DFT results

* hexagonal CuCd4As3 in P-6m2: PBEsol ΔEf 0.1 eV per atom
* Ag2CdPb in Fm-3m: PBEsol ΔEf 0.1 eV per atom
* cubic Sr2HgOsO6 in Fm-3m: SCAN (remark: doubtful: it includes the strain energy of another functional's geometry) ΔEf -1.7 eV per atom
* hexagonal MoPb2 in P6222: PBE ΔEf 0.7 eV per atom
* rhombohedral In3Ga2PSb4 in R3m: PBE ΔEf -0.1 eV per atom
* PbSnSTe in R3m: PBE ΔEf -0.4 eV per atom
* ScPb2TaS6 in Fm-3m: PBE ΔEf -0.8 eV per atom
* rhombohedral Al2TeSe in R3m: PBE+D3(BJ) ΔEf -0.4 eV per atom
* orthorhombic Fe2MoO4 in Imma: PBE+U ΔEf -1.7 eV per atom
* rhombohedral K2BiPb3 in R-3m: r2SCAN+rVV10 (remark: doubtful: it includes the strain energy of another functional's geometry) ΔEf -0.3 eV per atom
* orthorhombic ErNiAl4 in Cmcm: PBE ΔEf -0.5 eV per atom
* orthorhombic LaPt2GePb in Pmm2: LDA (remark: doubtful: it includes the strain energy of another functional's geometry) ΔEf -0.7 eV per atom
* Sr2PtTeO6 in I4/m: PBE ΔEf -1.7 eV per atom
* trigonal GaAlBi2 in P3m1: r2SCAN ΔEf 0.0 eV per atom
* tetragonal WO3 in P-421m: PBE (remark: doubtful: it includes the strain energy of another functional's geometry) ΔEf -2.1 eV per atom; vs measured: WO3 (P21/c): formation enthalpy = -195.7 kcal/mol (298 K)
* tetragonal SnSi4C5 in I-4: PET-OMat-S (machine-learned potential) ΔEf 0.0 eV per atom
* GaInAsSb in C2/m: PBEsol ΔEf 0.0 eV per atom
* cubic RuSe2 in Pa-3: LDA ΔEf -0.5 eV per atom; vs measured: formation enthalpy = -161.5 kJ/mol (pyrite type, 298 K)
* orthorhombic Nb2O5 in Pmmn: WC (remark: doubtful: it includes the strain energy of another functional's geometry) ΔEf -2.7 eV per atom; vs measured: Nb2O5 (phase not stated): formation enthalpy = -1900 kJ/mol (298 K)
* W2TiGeSi5 in I4mm: PET-MAD-S 1.6 (machine-learned potential) ΔEf -0.3 eV per atom
* trigonal ZrPt2Se6 in P-3m1: rev-vdW-DF2 ΔEf -0.7 eV per atom
* TaPt7Si8 in Pm: r2SCAN ΔEf -0.6 eV per atom
* cubic Ge2Si in Fm-3m: PBE ΔEf 0.4 eV per atom
* rhombohedral NbSiC2 in R3m: PBE ΔEf 0.1 eV per atom
* trigonal FePtNi in P3m1: PBEsol ΔEf 0.0 eV per atom
* trigonal Mg3Zn5O8 in P3m1, P3m1 order with 38% unlike pairs: PBEsol ΔEf -1.9 eV per atom
* triclinic Ge2BiSbTe5 in P1, P1 order with 33% unlike pairs: r2SCAN+SOC (remark: doubtful: it includes the strain energy of another functional's geometry) ΔEf 0.0 eV per atom
* tetragonal TaSbS5 in I4mm: PBEsol ΔEf -0.1 eV per atom
* rhombohedral RbNaO8I2 in R-3m: SevenNet-l3i5+D3(BJ) (machine-learned potential) ΔEf -0.8 eV per atom
* monoclinic Cu6SeS5 in Cm: PET-OMat-S (machine-learned potential) ΔEf -0.2 eV per atom
* VCo2Sn in Fm-3m: PBE ΔEf -0.1 eV per atom
* MnVN2 in R-3m: MACE-MPA-0 (machine-learned potential) ΔEf -0.6 eV per atom